First-principles data

Q: What does transition-state theory on r2SCAN+rVV10 give for the reaction MoCl5 → MoCl4* + Cl* at a full inhibitor layer of pinacolborane (bound by HBpin → BC6H12O2* + ½ H2; 2.6 per nm²), less one molecule per cell, on bare molybdenum(110) (1.54 nm² cell, gas at 10 Pa) (remark: not checked against measurements; an upper limit; with estimated vibrations)?
A: The log10 of the reactive sticking probability at 400 °C is 0.0.

Task: estimate the transition-state theory on optB88-vdW//r2SCAN+rVV10 result for bis(1-dimethylamino-2-propoxo)copper adsorbed on a full inhibitor layer of (dimethylamino)trimethylsilane (bound by SiMe3(NMe2) + H* → SiC3H9* + C2H7N; 0.7 per nm²) on methylated a-SiO2 (SiOCH model) with 2.8 Si-CH3 and 1.4 OH per nm² (1.45 nm² cell) (remark: not checked against measurements; one patch of a glass that a learned potential made; the slab may have a lower form; with estimated vibrations).
Answer: E_a(molecular desorption, 250 °C) in the Arrhenius rate law 1.09 eV, base-10 logarithm of the rate constant for desorption of the intact molecule in s⁻¹ at 150 °C 6.0, base-10 logarithm of the rate constant for desorption of the intact molecule in s⁻¹ at 250 °C 8.5 and base-10 logarithm of the rate constant for desorption of the intact molecule in s⁻¹ at 350 °C 10.2

Q: What does rev-vdW-DF2//r2SCAN+rVV10 give for the reaction N-H* + HfCl4 → N-HfCl3* + HCl at a full inhibitor layer of phenol (bound by phenol → C6H5O* + H*; 1.7 per nm²) on a-Si3N4 slab terminated by NH2 (4.3 nm⁻²) and NH (4.3 nm⁻²) (1.16 nm² cell) (remark: not checked against measurements; its edge-sharing tetrahedra may be unusually reactive; one patch of a glass that a learned potential made; the slab has a lower form)?
A: The apparent activation energy relative to the separated reactants is -1.10 eV, the barrier height measured from the adsorbed state is 0.60 eV, the shift of the transition-state energy by the inhibitor, inhibited less uninhibited surface, each at its best site is -0.03 eV, the energy of the adsorbed products relative to the separated reactants is -1.79 eV and the overall energy change of reaction from isolated reactants to isolated products is -0.74 eV.

Task: estimate the r2SCAN+rVV10 result for the reaction AlMe3 → C3H8Al* + H* (by C-H scission; AlMe3 = trimethylaluminium) at a full inhibitor layer of butanethiol (bound by BuSH → C4H9S* + ½ H2; 6.1 per nm²), less one molecule per cell, on bare tungsten(110) (1.48 nm² cell) (remark: the inhibitors move aside, over an unknown barrier; the reference layer relaxed to a lower form).
Answer: Bader charge of the reacting W atom at the transition state 0.34 e, Bader charge of the reacting C atom at the transition state -0.92 e and Bader charge of the reacting H atom at the transition state -0.20 e

Q: What does transition-state theory on rev-vdW-DF2//r2SCAN+rVV10 give for the reaction HfCp2Me2 → Hf(C5H5)Me2* + C5H5* (HfCp2Me2 = bis(cyclopentadienyl)dimethylhafnium) at a full inhibitor layer of acetic acid (bound by AcOH → C2H3O2* + ½ H2; 7.6 per nm²) on bare ruthenium(0001) (1.57 nm² cell, gas at 10 Pa) (remark: not checked against measurements; a structure isn't fully relaxed; a surface atom is drawn up, over an unknown barrier; from a constrained structure, not a true saddle; the final products' energy is unknown; the inhibitors move aside, over an unknown barrier; the top may be a constrained point on the way into the layer; with estimated vibrations)?
A: The log₁₀ of the net reaction rate per surface site (s⁻¹) at 150 °C, side reactions ignored is -77.0, the log₁₀ of the net reaction rate per surface site (s⁻¹) at 250 °C, side reactions ignored is -62.9 and the log₁₀ of the net reaction rate per surface site (s⁻¹) at 350 °C, side reactions ignored is -53.4.

Task: estimate the r2SCAN+rVV10 result for the reaction [C6H5O3P]H* + Ru(EtCp)2 → [C6H5O3P]Ru(EtCp)* + EtCpH (Ru(EtCp)2 = bis(ethylcyclopentadienyl)ruthenium) at a full inhibitor layer of phenylphosphonic acid (bound by PhPO3H2 → PC6H6O3* + ½ H2; 4.5 per nm²) on bare TiN(100) (1.78 nm² cell) (remark: not checked against measurements; from a constrained structure, not a true saddle; its electronic state is in doubt).
Answer: barrier height measured from the adsorbed state 7.18 eV

Q: What does transition-state theory on rev-vdW-DF2//r2SCAN+rVV10 give for the reaction O-H* + Ru(EtCp)2 → O-Ru(EtCp)* + EtCpH (Ru(EtCp)2 = bis(ethylcyclopentadienyl)ruthenium) at a full inhibitor layer of butanethiol (bound by BuSH + OH* → C4H9S* + H2O; 3.8 per nm²), less one molecule per cell, on non-crystalline RuO2 skin on Ru(0001) carrying 3.8 OH groups per nm² (native oxide of ruthenium, modelled) (1.57 nm² cell, gas at 10 Pa) (remark: not checked against measurements; a spectator ligand has slipped on or left its metal; an unconfirmed saddle; its electronic state is in doubt; one patch of a glass that a learned potential made; the reference layer relaxed to a lower form; with estimated vibrations)?
A: The log10 of the first-order rate constant for reaction of the adsorbed species, in s⁻¹, at 250 °C is -21.7.

Q: What does transition-state theory on optB88-vdW//r2SCAN+rVV10 give for HfI4 adsorbed on a full inhibitor layer of (dimethylamino)trimethylsilane (bound by SiMe3(NMe2) + H* → SiC3H9* + C2H7N; 2.5 per nm²) on amorphous HfO2 with 6.7 OH per nm² (1.19 nm² cell) (remark: not checked against measurements; one patch of a glass that a learned potential made; with estimated vibrations)?
A: The E_a(molecular desorption, 250 °C) in the Arrhenius rate law is 0.96 eV, the base-10 logarithm of the rate constant for desorption of the intact molecule in s⁻¹ at 150 °C is 7.2, the base-10 logarithm of the rate constant for desorption of the intact molecule in s⁻¹ at 250 °C is 9.4 and the base-10 logarithm of the rate constant for desorption of the intact molecule in s⁻¹ at 350 °C is 10.8.

Task: estimate the transition-state theory on rev-vdW-DF2//r2SCAN+rVV10 result for the reaction TiI4 → TiI3* + I* on bare copper(111) (0.88 nm² cell, gas at 10 Pa) (remark: this method missed its lab check on sticking probabilities; the product can fall back, so it assumes a further step that takes 1 s).
Answer: log₁₀ of the net reaction rate per surface site (s⁻¹) at 150 °C, side reactions ignored 0.8, log₁₀ of the net reaction rate per surface site (s⁻¹) at 250 °C, side reactions ignored 0.7, log₁₀ of the net reaction rate per surface site (s⁻¹) at 350 °C, side reactions ignored 0.6 and log₁₀ of the net reaction rate per surface site (s⁻¹) at 450 °C, side reactions ignored 0.6

Task: estimate the transition-state theory on HSE06-D3(BJ)//r2SCAN+rVV10 result for MoCl5 adsorbed on a full inhibitor layer of butylphosphonic acid (bound by BuPO3H2 → PC4H10O3* + H*; 2.8 per nm²), less one molecule per cell, on wurtzite-structure (B4) CoO(0001) with 5.7 bridging OH per nm², standing in for the native oxide of cobalt (1.40 nm² cell) (remark: not checked against measurements; its electronic state is in doubt; with estimated vibrations).
Answer: E_a(molecular desorption, 400 °C) in the Arrhenius rate law 1.74 eV, base-10 logarithm of the rate constant for desorption of the intact molecule in s⁻¹ at 250 °C 0.9, base-10 logarithm of the rate constant for desorption of the intact molecule in s⁻¹ at 400 °C 4.7 and base-10 logarithm of the rate constant for desorption of the intact molecule in s⁻¹ at 550 °C 7.0

Q: What does ωB97M-V//r2SCAN+rVV10 give for the reaction HfCl4 → HfCl3* + Cl* at a full inhibitor layer of aniline (bound by aniline + OH* → C6H6N* + H2O; 3.3 per nm²) on hydroxylated hexagonal La2O3(0001), with 10.0 OH per nm² (1.20 nm² cell) (remark: not checked against measurements; from a constrained structure, not a true saddle; other bonds change too; the slab has a lower form; the surface has many forms, and lower ones may exist; the top may be a constrained point on the way into the layer)?
A: The apparent activation energy relative to the separated reactants is -0.02 eV and the shift of the transition-state energy by the inhibitor, inhibited less uninhibited surface, each at its best site is 3.25 eV.

Task: estimate the transition-state theory on rev-vdW-DF2//r2SCAN+rVV10 result for the reaction C2H5O* → C2H4 + OH* at a full inhibitor layer of ethanol (bound by EtOH → C2H5O* + H*; 5.1 per nm²) on bare C54-phase TiSi2(001) (1.57 nm² cell) (remark: r2SCAN+rVV10 missed its lab check on layers' densities and losses; the slab has a lower form).
Answer: Arrhenius activation energy for product desorption into the gas phase at 250 °C 0.24 eV and lg(k_des/s⁻¹) for gaseous product desorption, T = 250 °C 12.8

Task: estimate the transition-state theory on r2SCAN+rVV10 result for the reaction Si-H* + MoCl5 → Si-Cl* + MoHCl4 on Si0.5Ge0.5(100)(2×1) at 1 ML H coverage (one H on each dimer atom) (1.22 nm² cell, gas at 10 Pa) (remark: this method missed its lab check on sticking probabilities; one random arrangement of the alloy; the saddle may be that of another motion; with estimated vibrations).
Answer: log₁₀ of the net reaction rate per surface site (s⁻¹) at 150 °C, side reactions ignored 1.5, log₁₀ of the net reaction rate per surface site (s⁻¹) at 250 °C, side reactions ignored 1.1, log₁₀ of the net reaction rate per surface site (s⁻¹) at 350 °C, side reactions ignored 0.9 and log₁₀ of the net reaction rate per surface site (s⁻¹) at 450 °C, side reactions ignored 0.8

Q: What does transition-state theory on optB88-vdW//r2SCAN+rVV10 (no better than guessing on published processes) give for the initial uptake of tris(acetylacetonato)iridium with no inhibitor on bare Ru(0001) surface versus an amorphous Si3N4 surface with 4.3 NH2 per nm² and 4.3 NH per nm² (precursor at 10 Pa) (remark: r2SCAN+rVV10 missed its lab check on sticking probabilities; first steps on ideal surfaces, not a film's selectivity; one patch of a glass that a learned potential made; the slab has a lower form; this approach missed its lab check on selectivity; uptake on Ru(0001) may be too high)?
A: The log10 of the ratio of the uptake rate on Ru(0001) to that on Si3N4 at 150 °C is 13.7, the log10 of the ratio of the uptake rate on Ru(0001) to that on Si3N4 at 250 °C is 12.5 and the log10 of the ratio of the uptake rate on Ru(0001) to that on Si3N4 at 350 °C is 11.6.

Task: estimate the transition-state theory on HSE06-D3(BJ)//r2SCAN+rVV10 result for the reaction Ru(tmm)(CO)3 → Ru(tmm)(CO)2* + CO (Ru(tmm)(CO)3 = tricarbonyl(trimethylenemethane)ruthenium) at a full inhibitor layer of aniline (bound by aniline + OH* → C6H6N* + H2O; 2.7 per nm²), less one molecule per cell, on a-MoO3 surface (4.1 OH nm⁻²) representing the native oxide of molybdenum (1.46 nm² cell, gas at 10 Pa) (remark: not checked against measurements; from a constrained structure, not a true saddle; one patch of a glass that a learned potential made; with estimated vibrations).
Answer: activation energy for reaction out of the adsorbed state from the Arrhenius equation at 250 °C 2.24 eV, log10 of the first-order rate constant for reaction of the adsorbed species, in s⁻¹, at 250 °C -7.5 and log10 of the reactive sticking probability at 250 °C -15.6

Q: What does HSE06-D3(BJ)//r2SCAN+rVV10 give for tricarbonyl(trimethylenemethane)ruthenium adsorbed on a full inhibitor layer of butylphosphonic acid (bound by BuPO3H2 + OH* → PC4H10O3* + H2O; 4.7 per nm²), less one molecule per cell, on a-Ta2O5 (4.7 OH/nm²) (1.27 nm² cell) (remark: not checked against measurements; one patch of a glass that a learned potential made; the reference layer relaxed to a lower form; the slab has a lower form)?
A: The molecular adsorption energy (negative if bound) is -0.65 eV.

Q: What does transition-state theory on optB88-vdW//r2SCAN+rVV10 give for tetrakis(ethylmethylamido)hafnium adsorbed on clean NiSi(010) (Pnma setting, b the shortest axis) (2.26 nm² cell, gas at 10 Pa) (remark: not checked against measurements; the slab has a lower form)?
A: The log10 of the equilibrium fractional coverage of the molecular (non-dissociated) precursor state at 250 °C, ignoring its reactions is 0.0.

Task: estimate the r2SCAN+rVV10 result for the reaction N-H* + HfCl4 → N-HfCl3* + HCl at a full inhibitor layer of butanethiol (bound by BuSH + NH2* → C4H9S* + NH3; 3.4 per nm²), less one molecule per cell, on Si(100)-(2×1), with one NH2 and one H on each dimer, and every NH2 on the same side of the row (1.18 nm² cell) (remark: not checked against measurements).
Answer: energy of the adsorbed products relative to the separated reactants -0.08 eV and overall energy change of reaction from isolated reactants to isolated products 0.23 eV

Q: What does r2SCAN+rVV10 give for the reaction Si(nPr)(OMe)3 → C6H15O3Si* + H* (by C-H scission, with the H going to the surface's N; Si(nPr)(OMe)3 = trimethoxy(propyl)silane) on bare cubic TaN(100), distorted (1.54 nm² cell) (remark: this method missed its lab check on barriers; a structure isn't fully relaxed; the ideal slab's distortion is peculiar to this cell)?
A: The barrier height measured from the adsorbed state is 1.55 eV and the apparent activation energy relative to the separated reactants is -1.71 eV.

Q: What does HSE06-D3(BJ)//r2SCAN+rVV10 give for the reaction O-H* + Ru(EtCp)2 → O-Ru(EtCp)* + EtCpH (Ru(EtCp)2 = bis(ethylcyclopentadienyl)ruthenium) at a full inhibitor layer of aniline (bound by aniline + OH* → C6H6N* + H2O; 4.3 per nm²), less one molecule per cell, on a-InGaZnO4 (6.9 OH/nm²) (1.16 nm² cell) (remark: not checked against measurements; a spectator ligand has slipped on or left its metal; one patch of a glass that a learned potential made; the slab has a lower form)?
A: The energy of the adsorbed products relative to the separated reactants is 2.69 eV.

Task: estimate the transition-state theory on r2SCAN+rVV10 result for H2 adsorbed on hydroxylated monoclinic ZrO2(-111), with 4.5 bridging OH per nm², carrying the product of O-H* + MoOCl4 → O-MoOCl3* + HCl (1.33 nm² cell, gas at 10 Pa) (remark: not checked against measurements).
Answer: log10 of the equilibrium fractional coverage of the molecular (non-dissociated) precursor state at 250 °C, ignoring its reactions -8.0

Q: What does transition-state theory on r2SCAN+rVV10 give for the reaction C7H5O2* + H* → PhCOOH at a full inhibitor layer of benzoic acid (bound by PhCOOH + OH* → C7H5O2* + H2O; 4.5 per nm²) on a-Al2O3 (7.2 OH/nm²) (1.11 nm² cell) (remark: this method missed its lab check on layers' densities and losses; one patch of a glass that a learned potential made; the saddle may be that of another motion; the slab has a lower form)?
A: The Arrhenius activation energy E_a,f of the forward step, T = 250 °C is 1.22 eV, the decadic logarithm of the prefactor k_0 (in s⁻¹) for the forward step at 250 °C is 13.4, the log10[k₊ (s⁻¹)] for the forward reaction at 250 °C is 1.7 and the base-10 logarithm of the reverse rate coefficient in s⁻¹ at 250 °C is 11.5.

Task: estimate the transition-state theory on r2SCAN+rVV10 result for the reaction O-H* + Ru(dmbd)(CO)3 → O-Ru(CO)3(dmbd·H)* (Ru(dmbd)(CO)3 = tricarbonyl(2,3-dimethylbutadiene)ruthenium) on hydroxylated rutile SnO2(110) carrying 4.7 terminal OH per nm² and 4.7 bridging OH per nm² (1.29 nm² cell, gas at 10 Pa) (remark: this method missed its lab check on sticking probabilities; other bonds change too; sensitive to the slab's thickness; the product can fall back, so it assumes a further step that takes 1 s; the saddle may be that of another motion; with estimated vibrations).
Answer: log₁₀ of the net reaction rate per surface site (s⁻¹) at 150 °C, side reactions ignored -10.6, log₁₀ of the net reaction rate per surface site (s⁻¹) at 250 °C, side reactions ignored -11.4, log₁₀ of the net reaction rate per surface site (s⁻¹) at 350 °C, side reactions ignored -12.0 and log₁₀ of the net reaction rate per surface site (s⁻¹) at 450 °C, side reactions ignored -12.4

Task: estimate the r2SCAN+rVV10 result for the reaction Ru(tmm)(CO)3 → Ru(tmm)(CO)2* + CO* (Ru(tmm)(CO)3 = tricarbonyl(trimethylenemethane)ruthenium) at a full inhibitor layer of pyridine (bound by pyridine → C5H4N* + ½ H2; 4.2 per nm²), less one molecule per cell, on bare Pt(111) (1.67 nm² cell) (remark: the inhibitors move aside, over an unknown barrier).
Answer: length of the reacting Ru–C bond in the transition-state structure 2.46 Å, length of the reacting Ru–Pt bond in the transition-state structure 2.72 Å and length of the reacting C–Pt bond in the transition-state structure 3.46 Å